First-principles data

[r2SCAN with HSE06 band edges] MgCd7O8 (P3m1), Cl substituting for O, site 1b at 1/3 2/3 0.89 (remark: Its formation energy is below zero at every Fermi level, so either the crystal takes up this defect in bulk, or a competing phase that would limit it isn't listed): charge-state transition level (+/0) referenced to the VBM = 1.44 eV, charge-state transition level (+/0) under the CBM = 0.02 eV
[DFT-r2SCAN] diamond-cubic Ge, H–P defect pair (H_i–P_Ge) (remark: at or just beyond a band edge in HSE06): charge-state transition level (2+/0) referenced to the VBM = -0.24 eV
[DD-RSH-CAM] Hf3O3N2 (Cmcm), missing O atom, site 8f at 0 0.04 0.12 (remark: further charges may be stable): charge-state transition level (−/2−) referenced to the VBM = 5.13 eV, charge-state transition level (−/2−) under the CBM = 0.28 eV
[r2SCAN+rVV10 with HSE06 band edges] Ba2BiInS5 (Cmc21), Eu substituting for Bi: charge-state transition level (0/−) referenced to the VBM = 1.23 eV, charge-state transition level (0/−) under the CBM = 1.04 eV
[r2SCAN with HSE06 band edges] Cu2InGaS4 (I-4), Sn substituting for In: charge-state transition level (+/0) referenced to the VBM = 1.25 eV, charge-state transition level (+/0) under the CBM = 0.42 eV, charge-state transition level (0/−) referenced to the VBM = 1.56 eV, charge-state transition level (0/−) under the CBM = 0.11 eV
[DFT-HSE06] M'-LuTaO4, N substituting for O, site 4g at 0.27 0.43 -0.0 (remark: further charges may be stable): charge-state transition level (3+/2+) referenced to the VBM = 1.70 eV, charge-state transition level (3+/2+) under the CBM = 4.05 eV, charge-state transition level (2+/−) referenced to the VBM = 1.92 eV, charge-state transition level (2+/−) under the CBM = 3.83 eV
[DFT-HSE06] MgSnN2 (Pna21), Li on Mg's site (remark: further charges may be stable): charge-state transition level (0/−) referenced to the VBM = 0.66 eV, charge-state transition level (0/−) under the CBM = 1.61 eV
[DFT-HSE06] zircon-type HfSiO4, W substituting for Si: charge-state transition level (3−/4−) referenced to the VBM = 6.16 eV, charge-state transition level (3−/4−) under the CBM = 1.07 eV
[DFT-HSE06] Sr3AlAs3 (Cmce), As interstitial: charge-state transition level (3+/2+) referenced to the VBM = 0.06 eV, charge-state transition level (3+/2+) under the CBM = 1.52 eV, charge-state transition level (2+/+) referenced to the VBM = 0.11 eV, charge-state transition level (2+/+) under the CBM = 1.47 eV
[DFT-HSE06] Sr2O(CN2) (R-3m), Si substituting for N: charge-state transition level (0/−) referenced to the VBM = 2.37 eV, charge-state transition level (0/−) under the CBM = 2.54 eV
[DFT-HSE06] Lu2Ge2O7 (P-1), Al on Ge's site, site 2i at 0.3 0.33 0.73 (remark: further charges may be stable): charge-state transition level (+/0) referenced to the VBM = 0.52 eV, charge-state transition level (+/0) under the CBM = 4.79 eV, charge-state transition level (0/−) referenced to the VBM = 0.77 eV, charge-state transition level (0/−) under the CBM = 4.53 eV
[DFT-HSE06] Cu2CdGeTeSe3 (Cm), Li on Cd's site: charge-state transition level (0/−) referenced to the VBM = 0.04 eV, charge-state transition level (0/−) under the CBM = 0.76 eV
[r2SCAN with HSE06 band edges] pyrochlore Sc2Si2O7, Sc-on-Si antisite defect (remark: further charges may be stable): charge-state transition level (0/−) referenced to the VBM = 1.21 eV, charge-state transition level (0/−) under the CBM = 4.47 eV
[DFT-HSE06] h-BN (P63/mmc), Mg on B's site next to a vacancy of B (remark: Mg_B–v_B(-1) has rearranged away from the named sites; Mg_B–v_B(-2) may not be converged; Mg_B–v_B can rearrange into a lower defect): charge-state transition level (−/2−) referenced to the VBM = 2.92 eV, charge-state transition level (−/2−) under the CBM = 2.63 eV
[r2SCAN with HSE06 band edges] CdZn3S4 (P-43m), S-on-Zn antisite defect: charge-state transition level (2+/+) referenced to the VBM = 0.06 eV, charge-state transition level (2+/+) under the CBM = 2.88 eV, charge-state transition level (+/0) referenced to the VBM = 0.72 eV, charge-state transition level (+/0) under the CBM = 2.22 eV, charge-state transition level (0/−) referenced to the VBM = 2.07 eV, charge-state transition level (0/−) under the CBM = 0.87 eV
[DFT-HSE06] ScOCl (Pmmn), O-on-Cl antisite defect: charge-state transition level (+/0) referenced to the VBM = 1.32 eV, charge-state transition level (+/0) under the CBM = 4.68 eV, charge-state transition level (0/−) referenced to the VBM = 1.71 eV, charge-state transition level (0/−) under the CBM = 4.29 eV
[DD-RSH-CAM] rhombohedral YOF (R-3m), Mn on Y's site: charge-state transition level (2+/+) referenced to the VBM = 1.46 eV, charge-state transition level (2+/+) under the CBM = 7.08 eV, charge-state transition level (+/0) referenced to the VBM = 1.96 eV, charge-state transition level (+/0) under the CBM = 6.58 eV, charge-state transition level (0/−) referenced to the VBM = 2.98 eV, charge-state transition level (0/−) under the CBM = 5.56 eV
[PBE0] HfZrO4 (Pc), W–Si defect pair (W_Hf–Si_Hf), an ordered alloy: charge-state transition level (3+/2+) referenced to the VBM = 1.01 eV, charge-state transition level (2+/+) referenced to the VBM = 3.65 eV, charge-state transition level (+/0) referenced to the VBM = 4.24 eV, charge-state transition level (0/−) referenced to the VBM = 4.81 eV
[DFT-HSE06] ZnV2O6 (Pbcn), interstitial H: charge-state transition level (+/0) referenced to the VBM = 2.35 eV, charge-state transition level (+/0) under the CBM = 1.16 eV
[DFT-HSE06] Ba2MgGa2P4 (C2/m), Fe substituting for Mg: charge-state transition level (3+/2+) referenced to the VBM = 0.04 eV, charge-state transition level (3+/2+) under the CBM = 0.87 eV
[r2SCAN+rVV10 with HSE06 band edges] Ag2CdGeTeSe3 (Cm), F substituting for Te (remark: further charges may be stable): charge-state transition level (+/−) referenced to the VBM = 0.61 eV, charge-state transition level (+/−) under the CBM = 0.08 eV
[DFT-HSE06] tetragonal SrWO4, W interstitial: charge-state transition level (4+/3+) referenced to the VBM = 1.83 eV, charge-state transition level (4+/3+) under the CBM = 4.21 eV, charge-state transition level (3+/2+) referenced to the VBM = 2.49 eV, charge-state transition level (3+/2+) under the CBM = 3.56 eV, charge-state transition level (2+/+) referenced to the VBM = 3.55 eV, charge-state transition level (2+/+) under the CBM = 2.50 eV
[DFT-HSE06] Ca2PtSnO6 (P21/c), Ca-on-Pt antisite defect (remark: further charges may be stable): charge-state transition level (−/2−) referenced to the VBM = 0.50 eV, charge-state transition level (−/2−) under the CBM = 2.25 eV
[DFT-HSE06] Be2SnSiAs4 (I-4), Al substituting for Sn: charge-state transition level (0/−) referenced to the VBM = 0.03 eV, charge-state transition level (0/−) under the CBM = 1.28 eV